Simulation summary

Compound  Symmetry  Theory  Result
CdMn2SnCl8  P2/m  r2SCAN+U+rVV10  mean Bader basin volume V$_{Bader}$ of Cd 15.9 Å3; mean Bader basin volume V$_{Bader}$ of Mn 11.6 Å3; mean Bader basin volume V$_{Bader}$ of Sn 21.4 Å3; mean Bader basin volume V$_{Bader}$ of Cl 29.2 Å3
NdCuAl  P-62m  DFT-r2SCAN  electric field gradient (EFG) V$_{zz}$ at aluminum nuclei 0.63 ×10²¹ V/m²; (V$_{xx}$ − V$_{yy}$)/V$_{zz}$ at the Al site 0.28; magnitude of the Al quadrupole coupling constant 2.22 MHz; highest NQR transition frequency for Al 0.656 MHz